First-principles data

Calculations on the aqueous cleavage of the Si-C bond of SiF3-CH3 (a cluster model of a low-k organosilicate) by water (no further explicit waters, etchant at 1 mol/L, direct path with no adduct) with DLPNO-CCSD(T)/CBS//B3LYP-D4 plus ωB97M-V/SMD solvation (remark: this method missed its lab check) yield a ΔG‡ at 25 °C (maximum rise in G from the reactants or any prior minimum) of 207.1 kJ/mol and a log10 of the Eyring rate constant per bond (s⁻¹) in pure water at 25 °C of -23.5.
With PBE0-D3(BJ)/SMD//B3LYP-D4, we obtain for the aqueous cleavage of the Si-O bond of Si(OH)2(O⁻)-OSiH3 (a cluster model of SiO2 in an alkali) by H3PO4 (3 further explicit waters, etchant at 1 mol/L, associative path) (remark: this method missed its lab check) a ΔG‡ at 25 °C (maximum rise in G from the reactants or any prior minimum) of 68.4 kJ/mol and a log10(k_Eyring/s⁻¹) per bond at 25 °C with 1 mol/L etchant of 0.8.
With LC-ωPBE-D3(BJ)/SMD//B3LYP-D4, we obtain for the aqueous cleavage of the Y-O bond of Y(OH)F(H2O)-OY(OH)2(H2O) (a cluster model of Y2O3) by OH⁻ (3 further explicit waters, etchant at 1 mol/L, hydrolysis) (remark: this method missed its lab check; the metal has fewer neighbors than in many solids, so may react far more easily than its film; the metal may hold too few waters; ωB97M-V's barriers on metals are below measured ones; forms with a further bridge, which can be much lower, were left out) a ΔG‡ at 25 °C (maximum rise in G from the reactants or any prior minimum) of 38.1 kJ/mol and a log10(k_Eyring/s⁻¹) per bond at 25 °C with 1 mol/L etchant of 6.1.
With DLPNO-CCSD(T)/CBS//B3LYP-D4 plus ωB97M-V/SMD solvation, we obtain for aqueous-phase scission of the silicon–oxygen bond in Si(OH)2F-OSi(OH)3 (a molecular model for SiO2) by the F⁻ ion (3 further explicit waters, etchant at 1 mol/L, associative path) (remark: this method missed its lab check) a ΔG‡ at 25 °C (maximum rise in G from the reactants or any prior minimum) of 65.5 kJ/mol and a log10(k_Eyring/s⁻¹) per bond at 25 °C with 1 mol/L etchant of 1.3.
With PBE0-D3(BJ)/SMD//B3LYP-D4, we obtain for the joint attack of HF and H3O⁺ on Si(OH)3-OAl(OH)2(H2O) (a cluster representing aluminum silicate) that breaks the Si–O bond in water (3 further explicit waters, etchant at 1 mol/L, its parts already together, an alternative to the lowest path found, associative path) (remark: this method missed its lab check; the metal has fewer neighbors than in many solids, so may react far more easily than its film; the metal may hold too few waters; forms with a further bridge, which can be much lower, were left out) a ΔG‡ at 25 °C (maximum rise in G from the reactants or any prior minimum) of 55.4 kJ/mol.
Calculations on wet-chemical scission of the tin silicate model compound Sn(OH)3–OSi(OH)3 at its Sn–O bond by aqueous H2O2 along a pathway that conserves the O–O bond (3 further explicit waters, etchant at 1 mol/L, a path on which the metal first binds the new group) with ωB97M-V/C-PCM//B3LYP-D4 (remark: this method missed its lab check; the metal has fewer neighbors than in many solids, so may react far more easily than its film; the metal may hold too few waters; ωB97M-V's barriers on metals are below measured ones; forms with a further bridge, which can be much lower, were left out) yield a ΔG‡ at 25 °C (maximum rise in G from the reactants or any prior minimum) of 50.9 kJ/mol and a log10(k_Eyring/s⁻¹) per bond at 25 °C with 1 mol/L etchant of 3.9.
Calculations on acid hydrolysis of the Si–O bond in the SiO2 cluster model SiF3-OSiF3 by aqueous H3O⁺ (3 further explicit waters, etchant at 1 mol/L, an alternative to the lowest path found, associative path) with ωB97M-V/SMD//B3LYP-D4 (remark: this method missed its lab check; the vibrations don't confirm a saddle; probably too high, as the hydronium must stay beside the bond) yield a ΔG‡ at 25 °C (maximum rise in G from the reactants or any prior minimum) of 67.1 kJ/mol.
With r²SCAN-D4/SMD//B3LYP-D4, we obtain for the aqueous cleavage of the Ge-Si bond of Ge(SiH3)2(OH)-SiH3 (a cluster model of SiGe) by HF (3 further explicit waters, etchant at 1 mol/L, direct path with no adduct) (remark: this method missed its lab check; ωB97M-V's barriers for Ge and SiGe are far above those from measured etch rates) a ΔG‡ at 25 °C (maximum rise in G from the reactants or any prior minimum) of 150.0 kJ/mol and a log10(k_Eyring/s⁻¹) per bond at 25 °C with 1 mol/L etchant of -13.5.